Simulation summary

Compound & Space group & Method & Result \\
\hline
CaCrF6 & R-3m & optB88-vdW+U & magnetization M 0.25 μ_B/atom \\
tantalum niobium oxide TaNbO$_{5}$ & Cm & HSE06 & average volume per atom 17.8 Å³/atom \\